Calculations on AlGaCuTa (Pmmm, no. 47) with GGA-PBEsol yield a compression modulus of 159 GPa.
With HSE, we obtain for Pt4AlGa3Ge4 (P-43m) a compression modulus of 133 GPa.
Calculations on BiNaSeTe (R3m, no. 160) with vdW-DF-C09 yield a compression modulus of 36 GPa.
With HSE, we obtain for AlCuRuNb (F-43m, no. 216) a compression modulus of 202 GPa.
With PET-OMat-S (machine-learned potential), we obtain for Al3PtMg3Si2 (P-62m, no. 189) a compression modulus of 83 GPa.
With rVV10, we obtain for CdPb2O2ICl (Cm, no. 8) a compression modulus of 31 GPa.
Calculations on ordered GaP0.4As0.4Sb0.2 (R3m, no. 160) with GGA-PBEsol yield a compression modulus of 69 GPa.
With PET-OMAD-S (machine-learned potential), we obtain for BiPtS (P213, no. 198) a compression modulus of 110 GPa.